At the PET-MAD-S 1.6+D3(BJ) (machine-learned potential) level, monoclinic BiSb3Te6 (Pm, monoclinic) shows an average volume per atom of 33.4 Å3/atom.